First-principles data

We ran SevenNet-0 (machine-learned potential) on Ta4V5 (space group P-3m1) and found that its B0 is 200 GPa.
We ran GGA-PBEsol on LaAsO4 (space group I41/amd) (-1% biaxial strain in the (001) plane) and found that its mean atomic volume is 14.8 A^3/atom.